Computed values

Q: What does DFT-r2SCAN give for an O atom (bonded to 3 In and 1 Zn; 2.98 Å from the defect) at interstitial H (charge +1; as a hydroxyl; nearest metals In at 2.7 Å, Zn at 2.8 Å, In at 2.8 Å, In at 3.1 Å and In at 3.1 Å) in amorphous InGaZnO4 (cooled at 270 K/ps) (remark: such values missed their lab check; a learned potential made the glass; includes a lasting rearrangement of the glass; the sign means little, as η is near 1)?
A: The C_Q(¹⁷O) is -1.74 MHz and the η$_{Q}$ is 0.94.